First-principles data

compound & symmetry & system & theory & remark & result \\
\hline
NiCl$_{2}$* + H* → NiCl* + HCl* on Al-terminated NiAl(100) & - & - & harmonic transition-state theory on r²SCAN+rVV10//rev-vdW-DF2 & the same calculation in rev-vdW-DF2 missed its lab check on barriers; freeing the products takes more than this barrier; only an estimate, as no saddle converged; a reactant or product has no intact minimum & lg(k$_{f}$/s⁻¹) at 200 °C, site-normalised, unit coverages -11.2; lg(k$_{f}$/s⁻¹) at 300 °C, site-normalised, unit coverages -6.8; lg(k$_{f}$/s⁻¹) at 400 °C, site-normalised, unit coverages -3.7 \\
hexagonal Si$_{2}$V & P6$_{2}$22 & bromine interstitial migration, Br on the Si site with that Si atom displaced, fastest direction, in the (001) plane, 1 bar each of HBr and H$_{2}$, dilute limit, no compound formation & RPBE + harmonic transition-state theory on rescaled r²SCAN geometries and vibrations & not checked against measurements; the lowest interstitial has a host atom off its site, which may take a high barrier to reach; in the undisturbed crystal it would dissolve less, bind to vacancies much more strongly and perhaps move faster; the small cell strains the saddle, raising its energy & log₁₀ of the permeability Φ (atoms m⁻¹ s⁻¹) at 100 °C -118.0; log₁₀ of the permeability Φ (atoms m⁻¹ s⁻¹) at 400 °C -58.3; log₁₀ of the permeability Φ (atoms m⁻¹ s⁻¹) at 800 °C -30.5 \\
HfO$_{4}$Zr & Pc & nitrogen substituting for oxygen next to tantalum substituting for hafnium (N$_\text{O}$–Ta$_\text{Hf}$), polar orthorhombic phase, Hf and Zr in alternate (001) planes, charge +1, spin 1/2, on the O site with 2 Hf and 1 Zr at a mean 2.11 Å, about C1 symmetry, nucleus: Zr with 6 O at 2.03 to 2.26 Å and 1 N at 2.28 Å, 2.28 Å from the atom with the most spin & HSE06 & hardly checked against measurements for such a metal; this charge is never the stable one; the isotropic part is numerically unsure by about 3 MHz; the isotropic part lacks core polarization & zirconium-91 principal hyperfine coupling (smallest in magnitude) 8.35 MHz; intermediate-magnitude principal value of the ⁹¹Zr hyperfine tensor 9.17 MHz; largest-magnitude principal value of the ⁹¹Zr hyperfine tensor 9.82 MHz \\
outward N diffusion at Ru(10-11) & - & least tightly bound of 7 adsorbed N per cell (10.6 per nm²), returning to its most stable surface site from its most stable site up to 2.15 Å below, with the others kept on the surface & RPBE on rescaled rev-vdW-DF2 geometries & not checked against measurements; the highest saddle may be that of a move along the surface & overall activation energy (no ZPE) 1.22 eV \\
single-silanol-terminated (101) surface of α-cristobalite SiO$_{2}$ with a hydroxyl density of 4.9 nm⁻² & - & etch step (*O)SiCl3 + HCl(g) → *OH + SiCl4(g) (HCl breaking the last Si-O back bond; once the site has reacted with 2 HCl), periodic slab with a lateral area of 1.63 nm² & r²SCAN+rVV10 & - & equilibrium length of the product's new O-H bond 0.97 Å \\
hydrolysis of the Si–Si bond in the SiGe cluster model Si(OH)$_{3}$-Si(SiH$_{3}$)(GeH$_{3}$)$_{2}$ in aqueous solution & - & associative pathway in pure water, 3 extra explicit H2O & ωB97M-V/C-PCM//B3LYP-D4 & this method missed its lab check; in ωB97M-V/SMD it lies below a neighboring minimum, so is no barrier from that side & Gibbs free energy change at 25 °C from the isolated reactants to the third transition state (transfer of hydrogen) 49.2 kJ mol⁻¹ \\
clean amorphous Al$_{2}$O$_{3}$ surface & - & one impact of a neutral 35 eV Ar atom, θ = 0°, impact point 0.1 Å from the topmost atom, O, trajectory 0.10 Å from top-level O and 1.49 Å from Al lying 0.5 Å beneath the top, T = 0 K, depth measured downward from the host's top atom, negative above it & r²SCAN molecular dynamics & one trajectory, not a mean; a learned potential made the glass & depth of the incident particle at 43.5 fs -0.08 Å; depth of the incident particle at 74.4 fs 0.44 Å; depth of the incident particle at 156.5 fs 0.26 Å; depth of the incident particle at 224.1 fs -0.78 Å; depth of the incident particle at 256.2 fs -1.34 Å; depth of the incident particle at 321.8 fs -2.46 Å \\
rhombohedral Bi$_{2}$Se$_{3}$ & R-3m & argon interstitial (Ar$_\text{i}$) & r²SCAN+rVV10 & the guest may have taken a host atom's site & shortest Ar–Bi bond length, q = +2 3.32 Å \\
4H-SiC & P63mc & Ga on Si's site next to O on C's site, 4H polytype, charge +1, on the Si site with 4 C at 1.89 to 1.90 Å and the C site with 4 Si at 1.88 to 1.90 Å, atom: C with 3 Si at 1.85 to 1.88 Å and 1 Ga at 1.94 Å, 1.9 Å from the defect & r²SCAN & - & net Bader charge on C in the ground state -2.51 e; change in C Bader charge relative to the perfect crystal 0.26 e \\
reaction SiHCl3* → SiHCl2* + Cl* on Ni-terminated δ-Ni2Si(100) (axes b < a < c) precovered with 5.7 Cl per nm² & - & simulation cell of 1.05 nm² in the surface plane & rev-vdW-DF2 & not checked against measurements; the layer rearranges into a higher form than its reference, and a lower one may exist & reaction energy with each species adsorbed separately -0.40 eV \\
cubic Al$_{2}$Pt & Fm-3m & chromium substituting for platinum (Cr$_\text{Pt}$) & r²SCAN & - & q$_{Bader}$(Cr) -1.19 e; local magnetic moment on Cr 3.54 μB; relaxation volume 4.7 Å³; closest Cr-Al contact 2.62 Å \\
TiN(111) slab with a full monolayer of NH at the lattice sites of the next N layer & - & band of the Mo-Cl stretch of Cl bonded to Mo (mixed with the antisymmetric Ti-N stretch of N bonded to Mo and three Ti; one mode per cell) at the reacting site after the step N-H* + MoO2Cl2 → N-MoO2Cl* + HCl, lateral cell size 0.9 nm² & r²SCAN+rVV10 & such values missed their lab check in r2SCAN+rVV10; an idealized termination; the product may have lower forms & harm. freq. 383 cm^-1; harmonic frequency with H replaced by D 380 cm^-1 \\
gas-phase reaction Hf(MeCp)2(CH3)2 + cyclo[CH2SiH2CH2SiH2] → Hf(CH2SiH2CH2SiH2(cyclo[CHCHCHCHC(CH3)]))(MeCp)(CH3)2 & - & second reactant: a molecular model of a carbosilane ring of two Si; surface modeled: a low-k organosilicate & ωB97X-D3(BJ) & - & q$_{Hirshfeld}$(Hf) in the product 0.64 e; reaction-centre Si charge in the product by Hirshfeld partitioning 0.33 e \\
the gas-phase ligand exchange MgCp2 + Al(CH3)3 → Mg(CH3)Cp + Al(CH3)2Cp & - & - & PW6B95-D3(BJ)//ωB97X-D3(BJ) & not checked against measurements & reaction enthalpy ΔH$_{r}$ (298 K) 72.0 kJ mol⁻¹ \\
I in place of one Si atom in the top plane of the Si/Ti-terminated Ti5Si3(0001) surface & - & I relaxes off the site & BEEF-vdW on rescaled rev-vdW-DF2 geometries & the same calculation in rev-vdW-DF2 missed its lab check on pure metals; reference state: run without spin, though it may be magnetic & solute segregation energy (zero at the corresponding site 5.1 Å deep, negative where this site is more stable) -3.69 eV \\
wet-etch step in which aqueous OH⁻ with N(CH$_{3}$)$_{4}$⁺ cleaves the Ge-Ge bond of Ge(GeH$_{3}$)$_{3}$-GeH$_{3}$ (cluster model of Ge) & - & extra explicit H2O: 3, etchant: 1 mol/L, preassociated, pathway: direct, no adduct & LC-ωPBE-D3(BJ)/SMD//B3LYP-D4 & this method missed its lab check; ωB97M-V's barriers for Ge and SiGe are far above those from measured etch rates & Gibbs free energy barrier at 25 °C (largest rise from the reactants or any preceding minimum) 118.0 kJ mol⁻¹; log10(k$_{Eyring}$/s⁻¹) per bond at 25 °C with 1 mol/L pre-associated etchant -7.9 \\
amorphous mixed oxide of indium, gallium and zinc in the atomic proportions 3:1:2 & - & O atom (bonded to 3 In; to 4 In without the defect; 3.61 Å from the defect) at an O vacancy with one H 2.0 Å away (charge -1; as H on metal; the missing O was bonded to 3 In; the metals nearest to the vacant site are In at 1.7 Å, In at 1.7 Å, In at 2.2 Å, Ga at 3.6 Å and Ga at 3.6 Å) & r²SCAN & not checked against measurements; a learned potential made the glass; metals trap two of the electrons, and in HSE06 such forms are almost never as stable as charge +1; without the cell's charged background, about 0.2 eV higher per unit of positive charge; with the core hole its sign may differ & initial-state O 1s core-level shift (CLS) from the mean O binding energy in the defect-free film -0.20 eV; initial-state ΔBE(O 1s) vs. the same atom without the defect -0.23 eV \\
hexagonal La$_{2}$O$_{3}$ & P-3m1 & silicon substituting for lanthanum next to the hydrogen interstitial (Si$_\text{La}$–H$_\text{i}$), defect charge of -2 & r²SCAN & such values missed their lab check, which had only other elements & La 3d E$_{B}$(defective) − E$_{B}$(pristine) in the initial-state picture for an atom 2.0 Å from the defect centre -0.11 eV; La 3d E$_{B}$(defective) − E$_{B}$(pristine) in the initial-state picture for an atom 2.5 Å from the defect centre 0.07 eV; La 3d E$_{B}$(defective) − E$_{B}$(pristine) in the initial-state picture for an atom 2.6 Å from the defect centre -0.05 eV; La 3d E$_{B}$(defective) − E$_{B}$(pristine) in the initial-state picture for an atom 4.4 Å from the defect centre 0.00 eV; La 3d E$_{B}$(defective) − E$_{B}$(pristine) in the initial-state picture for an atom 4.5 Å from the defect centre -0.39 eV; La 3d E$_{B}$(defective) − E$_{B}$(pristine) in the initial-state picture for an atom 4.7 Å from the defect centre 0.00 eV \\
zinc-blende AsGa & F-43m & gallium antisite on the arsenic site next to silicon substituting for arsenic (Ga$_\text{As}$–Si$_\text{As}$), charge 0, spin 1/2, about C1 symmetry, nucleus: Ga with 1 Ga at 2.39 Å and 3 As at 2.43 to 2.49 Å, 2.39 Å from the atom with the most spin & r²SCAN on HSE06 geometries & sensitive to the k-mesh & ∫(ρ↑ − ρ↓) dV over the atom's Voronoi cell -0.002 electrons \\
monoclinic ZrO2 & P21/c & Sc on Zr's site, charge +1, spin 1, about C1 symmetry, nucleus: Zr with 7 O at 2.06 to 2.25 Å, 2.19 Å from the atom with the most spin & HSE06 & a lower, rearranged state exists & ⁹¹Zr nuclear quadrupole coupling constant (NQCC) -26.0 MHz; EFG asymmetry (V$_{xx}$ − V$_{yy}$)/V$_{zz}$ 0.17; ∫(ρ↑ − ρ↓) dV over the atom's Voronoi cell -0.012 electrons; s contribution to the site's PAW-sphere spin magnetisation -0.003 electrons; local p-channel spin population (PAW-sphere projection) -0.001 electrons; d-projected spin magnetization within the atom's PAW sphere -0.009 electrons \\
reaction of NiCl$_{2}$ with CH$_{3}$CH$_{2}$OH to form Ni(CH$_{3}$CH$_{2}$O)Cl and HCl in the gas phase & - & - & PW6B95-D3(BJ)//ωB97X-D3(BJ) & the same calculation in ωB97M-V missed its lab check on transition metals' reaction enthalpies & reaction enthalpy ΔH$_{r}$ (298 K) 50.3 kJ mol⁻¹ \\
bare (100)-oriented germanium surface with asymmetric dimers in a primitive (2×2) pattern & - & C atom (bonded to H and 2 C; C-C 1.36 to 1.48 Å) of intact adsorbed Pt(MeCp)Me3, coverage 0.78 × 10¹⁴ cm⁻² & PBEsol ΔSCF on r²SCAN+rVV10 geometries & its lab check passed, but had no case like this; partly dissociated, with a bond stretched by over 18%; at best metastable, as a reacted form is lower; less sure, as electrons probably drifted into a level that the hole pulls down & E$_{B}$(C 1s) (adsorbate-free surface E$_{vac}$ = 0, calibrated to one experimental line) 288.87 eV \\
polar orthorhombic (Pca21) HfO2 with La on 6.25% of the cation sites and compensating vacancies on 1.56% of the O sites & - & (001) film at 0% biaxial strain, one quasi-random Hf30La2O63 cell, uniform polarization reversal through the tetragonal structure & LDA & the same calculation in r2SCAN+rVV10 missed its lab check; the tetragonal structure is distorted; real films switch at far lower fields & intrinsic coercive field from max. dE/dP along the path, forward switching 16.6 MV/cm; homogeneous-switching coercive field from the path's steepest slope, backward 13.0 MV/cm \\
layered hexagonal GaN alloyed with Ca and Ge (4.17% and 4.17% of the cation sublattice, respectively), flat layers imposed & - & σ = 0, single SQS configuration, Ga$_{44}$Ca$_{2}$Ge$_{2}$N$_{48}$ & HSE06 on r²SCAN+rVV10 geometries & not checked against measurements & E$_{VBM}$ − E$_{VBM}$(wurtzite), aligned at the anions 0.48 eV; conduction band edge position relative to the wurtzite conduction band edge, aligned at the anions -0.07 eV \\
the reaction SiBr3CH3* → SiBr3* + CH3* on Si-terminated TiSi(210) (axes b < c < a) & - & - & RPBE//rev-vdW-DF2 & only an estimate, as no saddle converged & transition-state energy referenced to the vapor-phase reactant 1.43 eV \\
interstitial H near the interface of nitrided SiO2 on Si(110) & - & 5.1 Å into the amorphous SiO2 from interface 2, bonded to 1 O at charge +1, bonded to 1 Si at charge -1 & HSE06 & one site in one model; its depth differs with its charge; this method missed its lab check; includes rebonding & mass-weighted displacement ΔQ between charge states +1 and -1 8.6 amu^½ Å \\
amorphous In-Zn mixed oxide with a molar In-to-Zn ratio of 1:1 & - & In atom (bonded to 5 O; 3.41 Å from the defect) at an O vacancy (charge 0; the missing O was bonded to 1 In and 2 Zn; nearest metals In at 1.2 Å, Zn at 1.8 Å, Zn at 1.8 Å, In at 3.4 Å and Zn at 3.5 Å) & r²SCAN & not checked against measurements; a learned potential made the glass; with the core hole its sign may differ & initial-state In 1s core-level shift (CLS) from the mean In binding energy in the defect-free film 0.06 eV; initial-state ΔBE(In 1s) vs. the same atom without the defect 0.03 eV \\
cuprite Cu$_{2}$O & - & missing copper atom next to the hydrogen interstitial (v$_\text{Cu}$–H$_\text{i}$), charge state 0, C_3v symmetry & RPBE at r²SCAN's lattice & may depend on the cell's size and k-points & H–O bond length at the defect 1.093 Å; H···A distance (A = nearest acceptor faced by the defect H, here O) 1.348 Å \\
bare AlN (10-10) substrate & - & Cl atom (bonded to Cl, and to Al of the surface) of intact adsorbed Cl2, coverage 1.08 × 10¹⁴ cm⁻² & r²SCAN ΔSCF on r²SCAN+rVV10 geometries & not checked against measurements; at best metastable, as a reacted form is lower & ΔBE_initial(Cl 2p3/2) vs Cl bonded to Cl in gas-phase Cl$_{2}$ -0.26 eV \\
amorphous In2O3 & - & In atom (bonded to 6 O; 2.90 Å from the defect) at interstitial H (charge -1; as a hydroxyl; nearest metals In at 2.4 Å, In at 2.6 Å, In at 2.6 Å, In at 2.9 Å and In at 2.9 Å) & HSE06 on r²SCAN geometries & such values missed their lab check, which had only other elements; a learned potential made the glass; it may ionize in a larger cell; metals trap two of the electrons, and in HSE06 such forms are almost never as stable as charge +1; includes a lasting rearrangement of the glass & ¹¹⁵In C_Q 289 MHz \\
clean Si(111)-2×2 with adatoms & - & reaction Si3H8(g) → SiH(SiH3)2* + H* (dissociative adsorption; SiH(SiH3)2 goes to the Si adatom and H to the Si rest atom) at an adatom and the nearest rest atom (bare Si and bare Si), 1.54 nm² cell & transition-state theory on RPBE//r²SCAN+rVV10 & r2SCAN+rVV10 missed its lab check on barriers & log10 reaction rate (s⁻¹ per free site, from the gas, 1 Torr, 400 °C) -5.6; log10 reaction rate (s⁻¹ per free site, from the gas, 1 Torr, 600 °C) -3.9; log10 reaction rate (s⁻¹ per free site, from the gas, 1 Torr, 800 °C) -2.8; log10 reaction rate (s⁻¹ per free site, from the gas, 1 Torr, 1000 °C) -2.1 \\
bare Cu(111) slab & - & C atom (bonded to 3 H and C) of intact adsorbed C2H5, coverage 1.14 × 10¹⁴ cm⁻² & RPBE ΔSCF on r²SCAN+rVV10 geometries & - & C 1s binding energy (referenced to the Fermi level, calibrated to one measured line) 284.43 eV \\